Crystal	Case	Functional	Remark	Bulk energy of the parent phase with respect to monoclinic P21/c bulk [meV per cation]
nonpolar o-phase (Pbcn) HfO$_{2}$ (001) film with 2 layers of metal ions and vacuum on both sides	indexed on a 4.9 × 5.7 × 5.2 Å cell, bare	one-shot HSE06 on r2SCAN+rVV10 orbitals and geometries	not checked against measurements	65.4
a free-standing (101) film of 8 cation layers cut from polar orthorhombic (Pca21) Hf0.5Zr0.5O2	polar axis c, Hf and Zr in alternate planes, 1×2 cell, with 1 × (OH⁻ added on the positive face and H⁺ added on the negative face) per 74 Å² cell	r2SCAN on r2SCAN+rVV10 geometries	not checked against measurements	54.6
Pca2_1 ZrO$_{2}$ (100) slab in vacuum (3 cation layers)	polar axis c, bare	one-shot HSE06 on r2SCAN+rVV10 orbitals and geometries	not checked against measurements	62.4